{"formula": "LaSnSb2", "sg": "C2221", "xc": "r2SCAN+rVV10", "mean Bader basin volume (La) [Å³]": 23.3, "mean Bader basin volume (Sn) [Å³]": 28.1, "mean Bader basin volume (Sb) [Å³]": 33.8}
{"formula": "Bi6NbO12", "sg": "R-3", "xc": "r2SCAN meta-GGA", "quadrupole coupling size (Nb) [MHz]": 5.53, "highest NQR line (Nb) [MHz]": 0.921}